Calculated properties

PET-OMat-S (machine-learned potential) gives a sheet of SnPtSSe3 an alloy formation energy referenced to the corresponding Pt2SSe3 and Sn2SSe3 sheets of -11 meV per atom.